GeSSe (P3m1) by PBE+D3(BJ) → E_form -0.25 eV atom⁻¹
Ge2As2Te5 (P-3m1), P-3m1 atomic arrangement with 0% mixed pairs by DFT (LDA) (remark: doubtful: it includes the strain energy of another functional's geometry) → E_form -0.02 eV atom⁻¹